RPBE//r2SCAN+rVV10 run on clean Ge(111)-2×2 with adatoms, neutral Sb atom on Ge's site, 1.66 nm² cell (remark: r2SCAN+rVV10 missed its lab check) finished: segregation energy from the sixth atomic layer to an adatom's place (negative if favourable) = -0.99 eV, segregation energy from the sixth atomic layer to the top atomic layer (a site that bears an adatom) (negative if favourable) = -0.81 eV, segregation energy from the sixth atomic layer to the top atomic layer (a threefold site) (negative if favourable) = -0.97 eV, segregation energy from the sixth atomic layer to the third atomic layer (negative if favourable) = -0.29 eV